First-principles data

Calculations on half-Heusler TiRhSb with PET-OMat-S (machine-learned potential) yield a lowest optical phonon at the zone centre (negative if imaginary) of 198.4 cm⁻¹, a mean lattice thermal conductivity at 300 K of 19.75 W/(m K) and a mean lattice thermal conductivity at 300 K with a single isotope of each element of 20.04 W/(m K).
Calculations on L12 Pt$_{3}$Ag (Pm$\bar{3}$m) (+1% [110] uniaxial strain) with PET-OMat-S (machine-learned potential) yield a lowest optical phonon at the zone centre (negative if imaginary) of 107.3 cm⁻¹.